Calculated properties

When gaseous Ta(C8H16N2)(C5Me5)(NHtBu) (C8H16N2 has SMILES C=C([N-]C(C)C)[N-]C(C)C) (from the P21/c polymorph, 4 formula units per primitive cell) is calculated with r2SCAN on an unrelaxed geometry taken from a crystal, the energy of the S = 3/2 state relative to the S = 1/2 state is 297 kJ/mol.